Simulation summary

When AgCu2PS4 (space group Pmn21) (+0.8% biaxial strain in the (001) plane) is calculated with DFT-PBEsol, the mean atomic volume is 18.1 Å³/atom.
When Ba4SnSiO8 (space group Pm) is calculated with DFT-r2SCAN, the electron effective mass is 0.58 m0.
When Ga₂Cu₂ZrLu (space group P6̄m2, no. 187) is calculated with DFT-r2SCAN, the electronic DOS in a window of about ±0.2 eV centered on the Fermi energy is 0.680 states/eV per atom, the free-carrier plasma energy in the ab plane is 3.187 eV and the ρ_0λ within the basal plane is 15.87 10⁻¹⁶ Ω m².
We ran DFT-r2SCAN on Al₃W (space group P4/mmm, no. 123) and found that its polarization-averaged intraband plasma energy is 6.979 eV, its free-carrier plasma energy in the ab plane is 7.526 eV, its intraband plasma frequency ω_p (E ∥ c) is 5.733 eV, its directionally averaged resistivity–mean free path product is 9.306 10⁻¹⁶ Ω m², its ρ_0λ within the basal plane is 8.153 10⁻¹⁶ Ω m² and its ρλ along the c-axis is 12.97 10⁻¹⁶ Ω m².